Simulation summary

HfZrMoN3 (hafnium zirconium molybdenum nitride) in P-6m2
functional: GGA-PBEsol
C33: 491.6 GPa
C44: 75.27 GPa
Poisson's ratio (Voigt–Reuss–Hill average): 0.332
longitudinal wave speed cL in a polycrystal: 6.532 km s⁻¹
vt (polycrystal): 3.276 km s⁻¹
θD^el: 492.7 K

MgSnF6 (magnesium tin fluoride) in P312
functional: vdW-DF2
C33: 111.4 GPa
C44: 49.04 GPa
Poisson's ratio (Voigt–Reuss–Hill average): 0.228
longitudinal wave speed cL in a polycrystal: 4.844 km s⁻¹
vt (polycrystal): 2.876 km s⁻¹
θD^el: 401.4 K

intermetallic LiPdAu6 in I4/mmm
functional: GGA-PBEsol
C33: 169.0 GPa
C44: 36.77 GPa
Poisson's ratio (Voigt–Reuss–Hill average): 0.404
longitudinal wave speed cL in a polycrystal: 3.409 km s⁻¹
vt (polycrystal): 1.371 km s⁻¹
θD^el: 182.9 K

TiNbSb (titanium niobium antimonide) in I4/mmm
functional: GGA-PBEsol
C33: 274.7 GPa
C44: 31.15 GPa
Poisson's ratio (Voigt–Reuss–Hill average): 0.392

intermetallic TiAgAl in P63/mmc
functional: GGA-PBEsol
C33: 176.4 GPa
C44: 51.24 GPa
Poisson's ratio (Voigt–Reuss–Hill average): 0.290
longitudinal wave speed cL in a polycrystal: 5.681 km s⁻¹
vt (polycrystal): 3.091 km s⁻¹
θD^el: 406.2 K

SrPdSi3 (strontium palladium silicide) in I4mm
functional: GGA-PBEsol
C33: 156.8 GPa
C44: 59.73 GPa
isotropically averaged Drude plasma energy: 5.162 eV
basal-plane Drude plasma energy ħω_p: 5.663 eV
unscreened plasma frequency along c: 3.973 eV
ρ × λ (directional average): 14.93 10⁻¹⁶ Ω m²

PdAlO2 (palladium aluminum oxide) in P63/mmc
functional: GGA-PBEsol
C33: 651.5 GPa
C44: 53.39 GPa
Poisson's ratio (Voigt–Reuss–Hill average): 0.290
longitudinal wave speed cL in a polycrystal: 7.115 km s⁻¹
vt (polycrystal): 3.870 km s⁻¹
θD^el: 590.5 K

intermetallic La2Rh3Pt in R-3m
functional: HSE
C33: 245.8 GPa
C44: 44.97 GPa
Poisson's ratio (Voigt–Reuss–Hill average): 0.346
longitudinal wave speed cL in a polycrystal: 4.372 km s⁻¹
vt (polycrystal): 2.121 km s⁻¹
θD^el: 267.1 K

TaWO4 (tantalum tungsten oxide) in P-421m
functional: GGA-PBEsol
C33: 390.9 GPa
C44: 117.5 GPa
Poisson's ratio (Voigt–Reuss–Hill average): 0.309
longitudinal wave speed cL in a polycrystal: 6.507 km s⁻¹
vt (polycrystal): 3.419 km s⁻¹
θD^el: 506.4 K

YNbO4 (yttrium niobium oxide) in I41/amd
functional: GGA-PBEsol
C33: 269.1 GPa
C44: 30.59 GPa
maximum zone-centre vibrational frequency of the computational cell: 898.4 1/cm
Poisson's ratio (Voigt–Reuss–Hill average): 0.358
longitudinal wave speed cL in a polycrystal: 6.370 km s⁻¹
vt (polycrystal): 2.999 km s⁻¹

W5VN6 (tungsten vanadium nitride) in P-6m2
functional: GGA-PBEsol
C33: 768.0 GPa
C44: 140.1 GPa
Poisson's ratio (Voigt–Reuss–Hill average): 0.290
longitudinal wave speed cL in a polycrystal: 6.621 km s⁻¹
vt (polycrystal): 3.600 km s⁻¹
θD^el: 558.9 K

Hf4AsSnN2 in P-6m2
functional: GGA-PBEsol
C33: 306.9 GPa
C44: 124.9 GPa
Poisson's ratio (Voigt–Reuss–Hill average): 0.268
longitudinal wave speed cL in a polycrystal: 4.943 km s⁻¹
vt (polycrystal): 2.781 km s⁻¹
θD^el: 368.4 K

CaY2InO (calcium yttrium indium oxide) in P4/mmm
functional: HSE
C33: 127.0 GPa
C44: 61.15 GPa
Poisson's ratio (Voigt–Reuss–Hill average): 0.203
longitudinal wave speed cL in a polycrystal: 5.330 km s⁻¹
vt (polycrystal): 3.253 km s⁻¹
θD^el: 381.9 K

LiSbTe2 in R-3m
functional: GGA-PBEsol
C33: 50.29 GPa
C44: 22.72 GPa
Poisson's ratio (Voigt–Reuss–Hill average): 0.243
longitudinal wave speed cL in a polycrystal: 3.334 km s⁻¹
vt (polycrystal): 1.943 km s⁻¹
θD^el: 213.1 K

TiZn5Sb (titanium zinc antimonide) in P4/mmm
functional: GGA-PBEsol
C33: 143.3 GPa
C44: 50.85 GPa
Poisson's ratio (Voigt–Reuss–Hill average): 0.290
longitudinal wave speed cL in a polycrystal: 4.545 km s⁻¹
vt (polycrystal): 2.470 km s⁻¹
θD^el: 319.7 K

BAl6P6As in R3m
functional: revPBE0
C33: 198.0 GPa
C44: 46.72 GPa
Poisson's ratio (Voigt–Reuss–Hill average): 0.261
hardness (Vickers, empirical estimate): 7.807 GPa
longitudinal wave speed cL in a polycrystal: 7.849 km s⁻¹
vt (polycrystal): 4.463 km s⁻¹

In3NPAs in P3m1
functional: GGA-PBEsol
C33: 140.1 GPa
C44: 24.88 GPa
Poisson's ratio (Voigt–Reuss–Hill average): 0.330
hardness (Vickers, empirical estimate): 4.151 GPa
longitudinal wave speed cL in a polycrystal: 4.378 km s⁻¹
vt (polycrystal): 2.205 km s⁻¹

BaHfSb2O8 in P-3m1
functional: GGA-PBEsol
C33: 91.21 GPa
C44: 17.54 GPa
Poisson's ratio (Voigt–Reuss–Hill average): 0.332
longitudinal wave speed cL in a polycrystal: 4.178 km s⁻¹
vt (polycrystal): 2.097 km s⁻¹
θD^el: 268.8 K

intermetallic Ti4NiAu in P4/mmm
functional: GGA-PBEsol
C33: 181.7 GPa
C44: 86.80 GPa
Poisson's ratio (Voigt–Reuss–Hill average): 0.326
longitudinal wave speed cL in a polycrystal: 5.357 km s⁻¹
vt (polycrystal): 2.721 km s⁻¹
θD^el: 365.4 K

MgZr6Al in P4/mmm
functional: HSE
C33: 143.4 GPa
C44: 65.69 GPa
Poisson's ratio (Voigt–Reuss–Hill average): 0.259
longitudinal wave speed cL in a polycrystal: 5.313 km s⁻¹
vt (polycrystal): 3.030 km s⁻¹
θD^el: 360.0 K

TiMoRu3Co3 in P-4m2
functional: GGA-PBEsol
C33: 381.3 GPa
C44: 181.9 GPa
Poisson's ratio (Voigt–Reuss–Hill average): 0.291
longitudinal wave speed cL in a polycrystal: 6.637 km s⁻¹
vt (polycrystal): 3.605 km s⁻¹
θD^el: 516.2 K

HfTaB4 in P6/mmm
functional: r²SCAN
C33: 468.6 GPa
C44: 257.3 GPa
Poisson's ratio (Voigt–Reuss–Hill average): 0.180
longitudinal wave speed cL in a polycrystal: 7.147 km s⁻¹
vt (polycrystal): 4.464 km s⁻¹
θD^el: 692.1 K

In4P2AsSb in P-4m2
functional: r²SCAN
C33: 83.89 GPa
C44: 37.03 GPa
Poisson's ratio (Voigt–Reuss–Hill average): 0.287
hardness (Vickers, empirical estimate): 4.392 GPa
longitudinal wave speed cL in a polycrystal: 4.320 km s⁻¹
vt (polycrystal): 2.363 km s⁻¹

LuTi2InC (lutetium titanium indium carbide) in P4/mmm
functional: HSE
C33: 283.9 GPa
C44: 79.85 GPa
Poisson's ratio (Voigt–Reuss–Hill average): 0.203
longitudinal wave speed cL in a polycrystal: 5.836 km s⁻¹
vt (polycrystal): 3.564 km s⁻¹
θD^el: 455.5 K

intermetallic BaAgSn in P-6m2
functional: HSE
C33: 33.82 GPa
C44: 24.58 GPa
Poisson's ratio (Voigt–Reuss–Hill average): 0.238
longitudinal wave speed cL in a polycrystal: 3.188 km s⁻¹
vt (polycrystal): 1.869 km s⁻¹
θD^el: 196.2 K

Ag2CdSiSe4 in I-42m
functional: GGA-PBEsol
C33: 72.47 GPa
C44: 20.26 GPa
Poisson's ratio (Voigt–Reuss–Hill average): 0.378
longitudinal wave speed cL in a polycrystal: 3.757 km s⁻¹
vt (polycrystal): 1.663 km s⁻¹
θD^el: 191.2 K

intermetallic NiCu2Sn2 in P-6m2
functional: HSE
C33: 225.8 GPa
C44: 46.96 GPa
Poisson's ratio (Voigt–Reuss–Hill average): 0.293
longitudinal wave speed cL in a polycrystal: 4.570 km s⁻¹
vt (polycrystal): 2.473 km s⁻¹
θD^el: 323.6 K

LaCuAlSi2 (lanthanum copper aluminum silicide) in I4mm
functional: GGA-PBEsol
C33: 169.4 GPa
C44: 72.96 GPa
isotropically averaged Drude plasma energy: 5.026 eV
basal-plane Drude plasma energy ħω_p: 5.773 eV
unscreened plasma frequency along c: 3.021 eV
ρ × λ (directional average): 17.99 10⁻¹⁶ Ω m²

CsYCdCl6 (cesium yttrium cadmium chloride) in P312
functional: PBE0-1/3
C33: 13.96 GPa
C44: 5.22 GPa
Poisson's ratio (Voigt–Reuss–Hill average): 0.327
longitudinal wave speed cL in a polycrystal: 2.744 km s⁻¹
vt (polycrystal): 1.393 km s⁻¹
θD^el: 141.1 K

TiV2CN2 in P-3m1
functional: GGA-PBEsol
C33: 552.4 GPa
C44: 235.1 GPa
isotropically averaged Drude plasma energy: 5.962 eV
basal-plane Drude plasma energy ħω_p: 5.922 eV
unscreened plasma frequency along c: 6.040 eV
ρ × λ (directional average): 6.423 10⁻¹⁶ Ω m²

intermetallic Nb2W5 in R-3m
functional: GGA-PBEsol
C33: 428.7 GPa
C44: 138.1 GPa
Poisson's ratio (Voigt–Reuss–Hill average): 0.305
longitudinal wave speed cL in a polycrystal: 5.261 km s⁻¹
vt (polycrystal): 2.787 km s⁻¹
θD^el: 367.3 K

intermetallic BaSrPdZn in R3m
functional: GGA-PBEsol
C33: 24.31 GPa
C44: 5.76 GPa
isotropically averaged Drude plasma energy: 2.881 eV
basal-plane Drude plasma energy ħω_p: 2.951 eV
unscreened plasma frequency along c: 2.734 eV
ρ × λ (directional average): 28.63 10⁻¹⁶ Ω m²